We ran r²SCAN+rVV10 on a free-standing (110) film of 16 cation layers cut from zinc blende (F-43m) GaN (pristine surface, indexed using lattice parameters 4.5, 4.5 and 4.5 Å) (remark: not checked against measurements) and found that its mean d(M–N_3c) at the surface is 1.88 Å and its average Bader charge of 3-fold coordinated surface N is -1.52 e.